{"compound": "ScV4N5", "space_group": "P4/mmm", "system": "(101) surface, 8.5 Å film", "method": "SevenNet-0 (machine-learned potential)", "remark": "doubtful: the cells may differ in a second way, such as a distortion that only some of them made, so their differences needn't come from the stated change", "surface energy [J/m2]": -0.42}
{"compound": "ordered PtGe₀.₅Si₀.₅(100) surface", "space_group": "Pmn2₁", "system": "3.7 Å thin film", "method": "DFT-PBEsol", "remark": "doubtful: it includes the strain energy of another functional's geometry", "surface energy [J/m2]": 1.19}
{"compound": "β-FeB", "space_group": "Pnma", "system": "(001) surface, 8.0 Å film", "method": "optB86b-vdW", "remark": "doubtful: it includes the strain energy of another functional's geometry", "surface energy [J/m2]": 3.32}
{"compound": "CoWP (cobalt tungsten phosphide)", "space_group": "Pnma", "system": "(001) face, 10.0 Å thin film", "method": "DFT-r2SCAN", "remark": "doubtful: it includes the strain energy of another functional's geometry", "surface energy [J/m2]": 2.53}
{"compound": "Ti₂Ag intermetallic", "space_group": "I4/mmm", "system": "(110) face, 8.1 Å thin film", "method": "DFT-r2SCAN", "surface energy [J/m2]": 2.03}
{"compound": "α-cristobalite silica(100) surface", "space_group": "P4₁2₁2", "system": "10.1 Å thin film", "method": "PBE+D3(BJ)", "remark": "doubtful: it includes the strain energy of another functional's geometry", "surface energy [J/m2]": 2.08, "lab value": "SiO2 (phase not stated): mean surface energy 0.3 J/m²"}
{"compound": "LiZn3", "space_group": "P63/mmc", "system": "(0001) surface, 6.4 Å film", "method": "MACE-MPA-0 (machine-learned potential)", "surface energy [J/m2]": 0.72}
{"compound": "VNbC2", "space_group": "P-6m2", "system": "(11-20) surface, 6.1 Å film", "method": "DFT-r2SCAN", "remark": "doubtful: it includes the strain energy of another functional's geometry", "surface energy [J/m2]": 3.02}
{"compound": "Ta", "space_group": "Im-3m", "system": "(110) surface, 11.6 Å film", "method": "DFT (LDA)", "remark": "doubtful: it includes the strain energy of another functional's geometry", "surface energy [J/m2]": 2.67, "lab value": "Ta (bcc, Im-3m): mean surface energy 2.9 J/m² (best value, extrapolated to 0 K)"}
{"compound": "IrPtAl₂ intermetallic", "space_group": "P4/mmm", "system": "(110) face, 4.1 Å thin film", "method": "PET-OMAD-S (machine-learned potential)", "surface energy [J/m2]": 2.00}
{"compound": "RhPb₂ intermetallic", "space_group": "I4/mcm", "system": "(101) face, 4.5 Å thin film", "method": "SevenNet-l3i5 (machine-learned potential)", "surface energy [J/m2]": 0.48}
{"compound": "vanadium monoboride(110) surface", "space_group": "Fm-3m", "system": "9.1 Å thin film", "method": "PET-MAD-S 1.6 (machine-learned potential)", "surface energy [J/m2]": 3.98}
{"compound": "PtCo2Si6", "space_group": "Immm", "system": "(001) surface, 5.7 Å film", "method": "DFT-PBEsol", "surface energy [J/m2]": 1.94}
{"compound": "ordered Mg₀.₅Zn₀.₅Se(11-20) surface", "space_group": "P3m1", "system": "6.2 Å thin film", "method": "DFT-PBE", "surface energy [J/m2]": 0.35}
{"compound": "ordered Ta₀.₅Nb₀.₅N(11-20) surface", "space_group": "P-6m2", "system": "7.3 Å thin film", "method": "DFT-PBE", "remark": "doubtful: it includes the strain energy of another functional's geometry", "surface energy [J/m2]": 2.97}
{"compound": "molybdenum mononitride(10-10) surface", "space_group": "P6₃/mmc", "system": "12.4 Å thin film", "method": "PET-OMat-S (machine-learned potential)", "surface energy [J/m2]": 1.67}
{"compound": "face-centered cubic copper(001) surface", "system": "3.6 Å thin film", "method": "EAM (force field)", "surface energy [J/m2]": 1.38, "lab value": "Cu (Fm-3m): mean surface energy 1.72 J/m² (polycrystal)"}
{"compound": "CCrN₃Ti₃(010) surface", "space_group": "Cm", "system": "4.5 Å thin film", "method": "DFT-PBEsol", "surface energy [J/m2]": 3.04}
{"compound": "SrCu₂O₃ (strontium copper oxide)", "space_group": "Cmmm", "system": "(100) face, 5.9 Å thin film", "method": "SevenNet-0 (machine-learned potential)", "surface energy [J/m2]": 0.75}
{"compound": "Ge₃SSeTe(010) surface", "space_group": "Cm", "system": "4.0 Å thin film", "method": "LAK", "remark": "doubtful: it includes the strain energy of another functional's geometry", "surface energy [J/m2]": 0.13}
{"compound": "ordered Mg₀.₆Zn₀.₄O(110) surface", "space_group": "I4/mmm", "system": "8.5 Å thin film", "method": "WC", "remark": "doubtful: it includes the strain energy of another functional's geometry", "surface energy [J/m2]": 1.07}
{"compound": "AuAg intermetallic", "space_group": "Pmmn", "system": "(010) face, 6.1 Å thin film", "method": "DFT-PBEsol", "surface energy [J/m2]": 1.14}
{"compound": "indium disilicate(110) surface", "space_group": "C2/m", "system": "15.4 Å thin film", "method": "PBE+D3(BJ)", "surface energy [J/m2]": 1.05}
{"compound": "Mg3NiC4", "space_group": "Immm", "system": "(010) surface, 8.6 Å film", "method": "DFT-PBEsol", "surface energy [J/m2]": 1.12}
{"compound": "CeCu2SiGe", "space_group": "I4mm", "system": "(100) surface, 4.1 Å film", "method": "CHGNet 0.3.0 (machine-learned potential)", "surface energy [J/m2]": 0.82}
{"compound": "silver bifluoride(11-20) surface", "space_group": "R-3m", "system": "7.4 Å thin film", "method": "DFT-PBE", "remark": "doubtful: it includes the strain energy of another functional's geometry", "surface energy [J/m2]": 0.15}
{"compound": "rock-salt ZrN", "space_group": "Fm-3m", "system": "(001) surface, 9.1 Å film", "method": "DFT-PBE", "remark": "doubtful: it includes the strain energy of another functional's geometry", "surface energy [J/m2]": 1.42}
{"compound": "W₂CoNi intermetallic", "space_group": "Pmmm", "system": "(110) face, 6.4 Å thin film", "method": "DFT-PBEsol", "surface energy [J/m2]": 2.98}
{"compound": "rock-salt titanium nitride(001) surface", "space_group": "Fm-3m", "system": "8.5 Å thin film", "method": "DFT-PBE", "surface energy [J/m2]": 1.30}
{"compound": "SrPbZrTiO6", "space_group": "I-4", "system": "(100) surface, 8.6 Å film", "method": "MACE-MPA-0 (machine-learned potential)", "surface energy [J/m2]": 0.84}
{"compound": "GaAlO₃ (gallium aluminum oxide)", "space_group": "R-3", "system": "(11-20) face, 9.8 Å thin film", "method": "DFT-PBE", "remark": "doubtful: it includes the strain energy of another functional's geometry", "surface energy [J/m2]": 1.72}
{"compound": "body-centered tetragonal indium(110) surface", "system": "9.7 Å thin film", "method": "DFT (LDA)", "surface energy [J/m2]": 0.53, "lab value": "In (I4/mmm): mean surface energy 0.63 J/m² (generally measured just below the melting point)"}